First-principles data

With PET-OMAD-S (machine-learned potential), we obtain for tetragonal NbMo (P4/nmm) a formation enthalpy of -0.08 eV per atom.

Calculations on SrPtZn (P-6m2) with DFT-HSE06 yield a DOS within ~0.4 eV of EF of 0.340 states/eV per atom.

With r2SCAN+D3(BJ), we obtain for tetragonal Ca₂FeO₃Br (P4/nmm) (remark: not the ground state) a calculated E_gap of 0.00 eV.

Calculations on a neutral Pt-site vacancy in trigonal PtAs (P3̄m1) (36-atom cell, As-rich) with rev-vdW-DF2 (remark: doubtful: it includes the strain energy of another functional's geometry) yield a ΔEf of 1.56 eV.

Calculations on tetragonal Zr₂NbRh (P4/mmm) with DFT-PBEsol yield a DOS within ~0.2 eV of EF of 1.007 states/eV per atom and an average band velocity magnitude at EF of 3.583 10⁵ m/s.

With DFT-HSE06, we obtain for the (1 0 0) facet of B19 MoRh (Pmma) (6.6 Å film) a DOS within ~0.2 eV of EF of 0.850 states/eV per atom.

With DFT-r2SCAN, we obtain for an In atom occupying a Si lattice site (site 1 of 3) in orthorhombic Y₂FePt₃Si₄ (C222) (1 in 12) an a-axis lattice constant of 5.755 angstrom, a length of lattice vector b of 5.755 angstrom, a lattice constant c of 10.16 angstrom, a mean distance between the dopant and its 4 nearest neighbours of 2.619 angstrom and a lattice volume change on a per-atom basis of 1.903 %.

With HSE12s, we obtain for Au3Ag7In2 (P3m1) a DOS within ~0.4 eV of EF of 0.279 states/eV per atom.